Computed values

Task: estimate the DFT (r2SCAN) result for tetragonal Pt₂BeZn (P4/mmm, No. 123).
Answer: density 15.10 g/cm³, formation energy ΔEcp relative to the most competing phases 3 meV atom⁻¹, atomization energy per atom 4.86 eV atom⁻¹ and density of states at the Fermi level 0.20 per eV per atom

Q: What does DFT (r2SCAN) give for hexagonal NaRhH₃ (P6₃/mmc, No. 194)?
A: The density is 4.42 g/cm³, the formation energy ΔEcp relative to the most competing phases is 69 meV atom⁻¹, the atomization energy per atom is 2.97 eV atom⁻¹ and the density of states at the Fermi level is 0.08 per eV per atom.